Within DFT (LDA), a two-dimensional (2D) nanosheet of Hf2S3Se (space group P21/m) (3 layers) is found to have a valence band maximum below the vacuum level of 6.16 eV. When bulk CdSe (wurtzite, P63mc) is measured, the band gap is 1.75 eV (298 K). The (001) surface of CdSe (space group P42/mnm) (4.3 Å film) was studied in DFT-PBEsol, where its calculated minimum vertical band gap equals 2.412 eV. A phosphorus-on-oxygen substitution (PO) in alpha-BeO (6.25% P) was studied in DFT (LDA), where its total magnetic moment per cell equals 1 μB and its highest spin moment of any atom equals 0.232 μB. When bulk Ti2Rh (phase not stated) is measured, the band gap is 0 eV (a metal, no gap). Within DFT-PBEsol, a (001) slab of Ti2Rh (space group Cmcm) (4.3 Å film) is found to have a calculated energy gap of 0.00 eV. A neutral vacancy on the aluminum sublattice (VAl) (site 2 of 3) in Y2Pd3AgAl4 (space group P-4m2) (30-atom cell) was studied in AM05, where its electronic DOS in a window of about ±0.4 eV centered on the Fermi energy equals 0.607 states/eV per atom. Within DFT-PBEsol, a (11-20) slab of PtPdAgB (space group R3m) (7.7 Å film) is found to have a calculated energy gap of 0.00 eV. Within DFT-HSE06, Cl substituting for S (site 5 of 6) in Zn4S3Te (space group Cm) (1 in 12) is found to have a calculated width of the largest electronic gap close to E_F of 1.685 eV and a calculated gap between the highest occupied and lowest unoccupied levels of 0.000 eV. Within DFT-r2SCAN, a neutral vacancy on the zinc sublattice (VZn) in Y2CoZn (space group P4/mmm) (32-atom cell) is found to have an average outward displacement of the defect's nearest neighbors of 0.010 Å and a maximum atomic displacement in the host lattice of 0.062 Å. Measurements on CoPd3 (phase not stated) find a saturation moment per atom of 0.84 μB. Within DFT-PBEsol, CoPd3 (space group R-3m) is found to have a net spin moment of 0.72 μ_B/atom. An aluminum-on-molybdenum substitution (AlMo) in a sheet of MoTe2 (6.25% Al) was studied in DFT-HSE06, where its valence band maximum below the vacuum level equals 5.22 eV. The (11-20) surface of NiAgAl3 (space group R3m) (7.1 Å film) was studied in DFT (LDA), where its WF equals 4.29 eV. Within DFT-r2SCAN, a (10-10) slab of Ti3Co2Ga3 (space group P-62m) (17.1 Å film) is found to have a surface energy per unit area of 2.47 J m⁻².